Calculated properties

1. GeLi2Pd in Fm-3m, no. 225: r2SCAN volumetric mass density 6.00 g/cm^3, energy above the lowest-energy combination of other phases 172 meV per atom, E_coh 3.16 eV/atom, density of states at the Fermi level 0.30 per eV per atom